r2SCAN+rVV10 run on a free-standing (001) film of 2 cation layers cut from polar orthorhombic (Pca21) ZrO2, polar axis c, bare, faces named by its polarization as cut (remark: not checked against measurements; the film left that phase as it relaxed, and what it became depends on the search) finished: CN_eff (cation layer 1 from the polarization's positive face) = 4.7, CN_eff (cation layer 2 from the polarization's positive face) = 4.7
r2SCAN+rVV10 run on free-standing HfO2 slab (parent phase: polar orthorhombic Pca21, orientation: (110), cation layers: 8), ε_biaxial = +3%, bare slab, polar axis ∥ [001] (remark: not checked against measurements) finished: ECoN in cation layer 1 from the surface (mean of both sides) = 5.1, ECoN in cation layer 2 from the surface (mean of both sides) = 6.4, ECoN in cation layer 3 from the surface (mean of both sides) = 6.7, ECoN in cation layer 4 from the surface (mean of both sides) = 6.6
r2SCAN+rVV10 run on a free-standing (-101) film of 8 cation layers cut from monoclinic (P21/c) Hf0.5Zr0.5O2, Hf and Zr in alternate planes, with 4 H2O taken up on each face per 35 Å² cell (remark: not checked against measurements) finished: ECoN in cation layer 1 from the surface (mean of both sides) = 6.6, ECoN in cation layer 2 from the surface (mean of both sides) = 6.7, ECoN in cation layer 3 from the surface (mean of both sides) = 6.7, ECoN in cation layer 4 from the surface (mean of both sides) = 6.7
r2SCAN+rVV10 run on C2/m β-Ga2O3 as a free-standing (100) film of 8 cation layers, hkl relative to a 12.2 Å × 3.0 Å × 5.8 Å cell, unpassivated (remark: not checked against measurements) finished: ECoN in cation layer 1 from the surface (mean of both sides) = 4.5, ECoN in cation layer 2 from the surface (mean of both sides) = 4.9, ECoN in cation layer 3 from the surface (mean of both sides) = 4.9, ECoN in cation layer 4 from the surface (mean of both sides) = 4.9